Simulation summary

| Formula | Functional | Remark | Result |
|---|---|---|---|
| Pnma Ni2Si(100) on P6/mmm SrAg5(10-10) | r2SCAN+rVV10 | - | work of interfacial separation 2.41 J m-2; shortest interatomic distance across the interface 2.45 Å; work function difference (Ni₂Si minus SrAg₅) 0.347 eV |
| NaMgAs(001)/HfS₂(0001) interface | r2SCAN+rVV10 | - | work of interfacial separation 0.476 J m-2; shortest interatomic distance across the interface 2.90 Å; interfacial dipole -2.20 eV |
| R-3m Sb(0001) on Ia-3 La2O3(110) | r2SCAN+rVV10 | this method failed a lab check: work of separation | work of interfacial separation 0.488 J m-2 |
| Pt₂Te₃(0001)/GdAlO₃(110) interface | r2SCAN+rVV10 | this method failed a lab check: work of separation | work of interfacial separation 0.389 J m-2 |
| YP(100)/YPt₂(100) interface | r2SCAN+rVV10 | - | work of interfacial separation 2.21 J m-2; shortest interatomic distance across the interface 2.58 Å; work function difference (YP minus YPt₂) -0.402 eV |
| I4/mmm MoSi2(101) on P21/c As2Se3(010), fit 2 | r2SCAN+rVV10 | this method failed a lab check: work of separation | work of interfacial separation 1.16 J m-2 |
| CuAlSe₂(101)/SrCaSi(100) interface | r2SCAN+rVV10 | - | work of interfacial separation 1.09 J m-2; shortest interatomic distance across the interface 2.44 Å; interfacial dipole 3.03 eV |
| NaAlF₄(010)/MgI₂(0001) interface | r2SCAN+rVV10 | - | work of interfacial separation 0.199 J m-2; shortest interatomic distance across the interface 3.23 Å; interfacial dipole -0.184 eV |